Calculations on phosphorus on the silicon site next to lanthanum on the zirconium site in zircon (ZrSiO4) (charge 0, atom: P with 4 O at 1.53 to 1.55 Å, part of the defect) with HSE06 ΔSCF on r²SCAN geometries (remark: such values missed their lab check, which had only other elements) yield a P 2p XPS chemical shift vs. P on the Si site (q = +1) of -0.45 eV.
Calculations on Mg on Ga's site next to S on P's site in zinc-blende GaP in F-43m (charge 0, atom: P with 3 Ga at 2.32 to 2.34 Å and 1 Mg at 2.45 Å, 2.5 Å from the defect) with r²SCAN ΔSCF (remark: such values missed their lab check, which had only other elements; one k-point can split like atoms by about 0.3 eV) yield a P 2p core-level binding energy shift from the defect-free crystal of -0.54 eV, an initial-state contribution to the P 2p core-level shift relative to the perfect crystal of -0.64 eV and a final-state contribution to the P 2p core-level shift relative to the perfect crystal of 0.10 eV.
Calculations on a P atom (bonded to 1 P at 2.36 Å and 3 In at 2.46 to 2.57 Å; bonded to the added P; 2.2 Å into the InP from the interface) at P on In's site (charge 0; 0.4 Å into the InP from the interface) in a stack of overlayer of Al2O3 on (001)-oriented InP terminated by indium atoms with r²SCAN ΔSCF on HSE06 geometries (remark: atoms' shifts narrowly missed their lab check; one small model of the interface; this charge may be bound only by the small cell) yield a P 2p binding energy shift referenced to the average in the interior of defect-free InP of -0.01 eV.
With HSE06 ΔSCF on r²SCAN geometries, we obtain for N on O's site next to P on Ge's site in alpha-quartz GeO2 in P3121 (charge 0, atom: P with 1 N at 1.54 Å and 3 O at 1.58 to 1.59 Å, part of the defect) (remark: such values missed their lab check, which had only other elements) a P 2p XPS chemical shift vs. P on the Ge site (q = +1) of -2.08 eV.
With HSE06 ΔSCF on r²SCAN geometries, we obtain for P on In's site next to Se on P's site in zinc-blende InP in F-43m (charge +1, atom: P with 3 P at 2.25 Å, part of the defect) (remark: such values missed their lab check, which had only other elements; one k-point can split like atoms by about 0.3 eV) a P 2p core-level binding energy shift from the defect-free crystal of 1.84 eV.
Calculations on Hf on Si's site next to P on Si's site in beta-Si3N4 in P63/m (charge +1, atom: P with 4 N at 1.60 to 1.66 Å, part of the defect) with PBEsol ΔSCF on r²SCAN geometries (remark: such values missed their lab check, which had only other elements) yield a P 2p XPS chemical shift vs. P on the Si site (q = +1) of -0.23 eV.